Calculated properties

r²SCAN predicts that K2LiMnF6 (space group I4/mmm) has a maximum spin magnetic moment on a single atom of 3.720 μB.